Simulation summary

Within LAK on r²SCAN geometries, an O atom (bonded to 1 Ga and 2 Zn; 2.84 Å from the defect) at interstitial H (charge -1; as H on metal; nearest metals Ga at 1.6 Å, Zn at 1.8 Å, Ga at 2.9 Å, Ga at 3.2 Å and In at 3.4 Å) in amorphous mixed oxide of indium, gallium and zinc in the atomic proportions 3:2:1 (remark: such values missed their lab check; a learned potential made the glass; usually not the lowest form at this charge) is found to have an electric quadrupole coupling constant C_Q of the O-17 nucleus of 4.56 MHz.

Within HSE06 on r²SCAN geometries, an O atom (bonded to 1 In, 1 Ga and 1 Zn; 3.53 Å from the defect) at an O vacancy holding one H (charge +1; as H on metal; the missing O was bonded to 3 In and 1 Zn; nearest metals In at 2.2 Å, In at 2.5 Å, Zn at 2.5 Å, In at 2.5 Å and In at 3.0 Å) in amorphous mixed oxide of indium, gallium and zinc in the atomic proportions 1:3:6 (remark: such values missed their lab check; a learned potential made the glass) is found to have an electric quadrupole coupling constant C_Q of the O-17 nucleus of 5.12 MHz.

Within HSE06 on r²SCAN geometries, an O atom (of a hydroxyl; neighbours Ga at 1.90 Å (which has 4 O), In at 2.24 Å (6 O), In at 2.57 Å (4 O); H at 0.989 Å; 0.99 Å from the defect) at interstitial H (charge -1; as a hydroxyl; nearest metals Ga at 2.4 Å, Ga at 2.8 Å, Zn at 2.8 Å, In at 2.9 Å and In at 3.1 Å) in amorphous mixed oxide of indium, gallium and zinc in the atomic proportions 2:3:1 (remark: such values missed their lab check; a learned potential made the glass; it may ionize in a larger cell; metals trap two of the electrons, and in HSE06 such forms are almost never as stable as charge +1; includes a lasting rearrangement of the glass) is found to have an electric quadrupole coupling constant C_Q of the O-17 nucleus of 5.76 MHz and a η (EFG) of 0.73.

Within HSE06 on r²SCAN geometries, an O atom (bonded to 2 In and 2 Ga; 3.99 Å from the defect) at interstitial H (charge -1; as a hydroxyl; nearest metals In at 2.6 Å, In at 2.6 Å, In at 2.6 Å, Ga at 2.8 Å and In at 2.9 Å) in indium gallium oxide (amorphous, 2 In per 1 Ga) (remark: such values missed their lab check; a learned potential made the glass; it may ionize in a larger cell; metals trap two of the electrons, and in HSE06 such forms are almost never as stable as charge +1) is found to have an electric quadrupole coupling constant C_Q of the O-17 nucleus of 2.42 MHz.